Calculated properties

Crystal & System & Method & Remark & Result \\
\hline
amorphous HfO2 with 6.7 OH/nm² & reaction O-H* + Hf(MeCp)2Me(OMe) → O-Hf(MeCp)2Me* + MeOH (Hf(MeCp)2Me(OMe) = methoxo(methyl)bis(methylcyclopentadienyl)hafnium) at a full inhibitor layer of acetylacetone (enol) (bound by Hacac + OH* → C5H7O2* + H2O; 3.3 per nm²), less one molecule per cell,, 1.19 nm² supercell, gas pressure 10 Pa & transition-state theory on rev-vdW-DF2//r2SCAN+rVV10 & not checked against measurements; a spectator ligand has slipped on or left its metal; a surface atom is drawn up, over an unknown barrier; one patch of a glass that a learned potential made; with estimated vibrations & log10 of the net turnover frequency in s⁻¹ at 150 °C, neglecting competing reactions -23.6; log10 of the net turnover frequency in s⁻¹ at 250 °C, neglecting competing reactions -19.9; log10 of the net turnover frequency in s⁻¹ at 350 °C, neglecting competing reactions -17.3 \\
a-In–Ga–Zn–O with cation ratio In:Ga:Zn = 3:1:2 & Zn atom (neighbours O at 1.93, 1.99, 2.09 and 2.11 Å; nearest metal In at 3.00 Å), quenched structure 7, no defects & r2SCAN meta-GGA & not checked against measurements; a learned potential made the glass & initial-state contribution to the Zn 1s binding energy shift from the average over Zn atoms in the defect-free film -0.13 eV \\